| Formula | System | Functional | Remark | tr(ε^S)/3 (static, relative) | κ along the surface normal of the film (static, fixed strain) | tr(ε<sub>∞</sub>)/3 | Long-axis (a) static dielectric constant, strain-clamped | ε<sub>22</sub>^S (static) | ε<sub>33</sub>^S (static, polar axis c) |
|---|---|---|---|---|---|---|---|---|---|
| polar orthorhombic (Pca21) HfO2 | (101) film at +2% biaxial strain | r2SCAN+rVV10 | not checked against measurements | 23.1 | 20.4 | 4.73 | 19.6 | 26.3 | 23.4 |